According to rev-vdW-DF2//r2SCAN+rVV10, the reaction HfCl4 → HfCl3* + Cl* at a full inhibitor layer of butylsilane (bound by SiH3(nBu) → SiC4H10* + H2; 6.3 per nm²) on clean Ru(0001) (1.57 nm² cell) (remark: not checked against measurements; from a constrained structure, not a true saddle; the inhibitors move aside, over an unknown barrier; the reference layer relaxed to a lower form) has a transition-state energy (relative to the separated reactants) of 4.57 eV, an activation barrier (from the adsorbed state) of 4.88 eV and a shift of the transition-state energy by the inhibitor (inhibited less uninhibited surface, each at its best site) of 6.90 eV.
According to r2SCAN+rVV10, the reaction MoCl5 → MoCl4* + Cl* at a full inhibitor layer of acetone (bound by acetone → C3H5O* + ½ H2; 3.4 per nm²), less one molecule per cell, on bare (100) face of TiN (1.78 nm² cell) (remark: not checked against measurements; from a constrained structure, not a true saddle) has a transition-state energy (relative to the separated reactants) of -3.38 eV, an activation barrier (from the adsorbed state) of 0.95 eV and a shift of the transition-state energy by the inhibitor (inhibited less uninhibited surface, each at its best site) of 2.25 eV.
According to rev-vdW-DF2//r2SCAN+rVV10, the reaction [C4H9S]* + Ru(chd)(CO)3 → [C4H9S]Ru(chd)(CO)2* + CO (Ru(chd)(CO)3 = tricarbonyl(1,3-cyclohexadiene)ruthenium) at a full inhibitor layer of butanethiol (bound by BuSH → C4H9S* + ½ H2; 6.1 per nm²), less one molecule per cell, on clean Cu(111) (1.48 nm² cell) (remark: not checked against measurements; from a constrained structure, not a true saddle) has a transition-state energy (relative to the separated reactants) of 2.92 eV and an activation barrier (from the adsorbed state) of 3.41 eV.
At the optB88-vdW//r2SCAN+rVV10 level, the reaction Hf(NMe2)4 → C8H23HfN4* + H* (by C-H scission; Hf(NMe2)4 = tetrakis(dimethylamido)hafnium) at a full inhibitor layer of dichlorodimethylsilane (bound by SiMe2Cl2 → SiC2H6* + 2 Cl*; 2.0 per nm²), less one molecule per cell, on bare W(110) (1.48 nm² cell) (remark: not checked against measurements) shows a transition-state energy (relative to the separated reactants) of -0.72 eV, an activation barrier (from the adsorbed state) of 0.40 eV, a shift of the transition-state energy by the inhibitor (inhibited less uninhibited surface, each at its best site) of 2.21 eV and a reaction energy (from the separated reactants to the adsorbed products) of -0.99 eV.
At the HSE06-D3(BJ)//r2SCAN+rVV10 level, the reaction Hf(NO3)4 → Hf(NO3)3* + NO3* at a full inhibitor layer of aniline (bound by aniline + OH* → C6H6N* + H2O; 4.2 per nm²), less one molecule per cell, on a-HfO2 slab with 6.7 surface OH per nm² (1.19 nm² cell) (remark: not checked against measurements; from a constrained structure, not a true saddle; one patch of a glass that a learned potential made) shows a transition-state energy (relative to the separated reactants) of 0.02 eV, an activation barrier (from the adsorbed state) of 0.80 eV and a shift of the transition-state energy by the inhibitor (inhibited less uninhibited surface, each at its best site) of 2.30 eV.
At the r2SCAN+rVV10 level, the reaction O-[C6H15Si]* + HfCl4 → O-HfCl3* + [C6H15Si]Cl at a full inhibitor layer of (tert-butyl)(dimethylamino)dimethylsilane (bound by SiMe2(tBu)(NMe2) + H* → SiC6H15* + C2H7N; 2.1 per nm²), less one molecule per cell, on a-SiO2 slab with 4.1 surface OH per nm² (1.45 nm² cell) (remark: not checked against measurements; one patch of a glass that a learned potential made; the slab has a lower form) shows a transition-state energy (relative to the separated reactants) of 1.10 eV, an activation barrier (from the adsorbed state) of 2.26 eV, a reaction energy (from the separated reactants to the adsorbed products) of -0.28 eV and a reaction energy (from the separated reactants to the separated products) of 0.25 eV.
At the ωB97M-V//r2SCAN+rVV10 level, the reaction [C6H5O]* + Ru(EtCp)2 → EtCp* + [C6H5O]Ru(EtCp) (Ru(EtCp)2 = bis(ethylcyclopentadienyl)ruthenium) at a full inhibitor layer of phenol (bound by phenol → C6H5O* + H*; 1.7 per nm²) on amorphous Si3N4, surface groups: 4.3 NH2/nm² + 4.3 NH/nm² (1.16 nm² cell) (remark: not checked against measurements; from a constrained structure, not a true saddle; its edge-sharing tetrahedra may be unusually reactive; one patch of a glass that a learned potential made; the slab has a lower form) shows a transition-state energy (relative to the separated reactants) of 4.76 eV and an activation barrier (from the adsorbed state) of 5.96 eV.
According to rev-vdW-DF2//r2SCAN+rVV10, the reaction [C6H6N]* + Ru(EtCp)2 → EtCp* + [C6H6N]Ru(EtCp) (Ru(EtCp)2 = bis(ethylcyclopentadienyl)ruthenium) at a full inhibitor layer of aniline (bound by aniline + OH* → C6H6N* + H2O; 3.3 per nm²) on hydroxylated (0001) face of hexagonal La2O3 at an areal OH density of 10.0 nm⁻² (1.20 nm² cell) (remark: not checked against measurements; from a constrained structure, not a true saddle; the slab has a lower form; the surface has many forms, and lower ones may exist) has a transition-state energy (relative to the separated reactants) of 4.98 eV and an activation barrier (from the adsorbed state) of 5.67 eV.
According to optB88-vdW//r2SCAN+rVV10, the reaction MoO2(acac)* + H2 → MoHO(OH)(acac)* on amorphous MoO3 with 4.1 OH per nm² (a model of molybdenum's native oxide), carrying the product of O-H* + MoO2(acac)2 → O-MoO2(acac)* + Hacac (1.46 nm² cell) (remark: not checked against measurements; one patch of a glass that a learned potential made; the precursor's own reaction is doubtful) has a transition-state energy (relative to the separated reactants) of 1.76 eV and a reaction energy (from the separated reactants to the adsorbed products) of 0.69 eV.
According to rev-vdW-DF2//r2SCAN+rVV10, the reaction O-H* + InCp → O-In* + CpH (InCp = (cyclopentadienyl)indium) at a full inhibitor layer of (dimethylamino)trimethylsilane (bound by SiMe3(NMe2) + H* → SiC3H9* + C2H7N; 2.7 per nm²) on amorphous Al2O3 with 7.2 OH per nm² (1.11 nm² cell) (remark: not checked against measurements; one patch of a glass that a learned potential made; the slab has a lower form) has a transition-state energy (relative to the separated reactants) of 0.47 eV, an activation barrier (from the adsorbed state) of 0.93 eV, a shift of the transition-state energy by the inhibitor (inhibited less uninhibited surface, each at its best site) of 0.51 eV, a reaction energy (from the separated reactants to the adsorbed products) of -0.52 eV and a reaction energy (from the separated reactants to the separated products) of -0.19 eV.
At the HSE06-D3(BJ)//r2SCAN+rVV10 level, the reaction [C5H7O2]* + Zr(NMe2)4 → NMe2* + [C5H7O2]Zr(NMe2)3* (Zr(NMe2)4 = tetrakis(dimethylamido)zirconium) at a full inhibitor layer of acetylacetone (enol) (bound by Hacac + OH* → C5H7O2* + H2O; 3.0 per nm²) on hydroxylated monoclinic ZrO2(-111), with 4.5 bridging OH per nm² (1.33 nm² cell) (remark: not checked against measurements; a higher saddle may lie on the way; an unconfirmed saddle) shows a transition-state energy (relative to the separated reactants) of 1.92 eV and an activation barrier (from the adsorbed state) of 2.62 eV.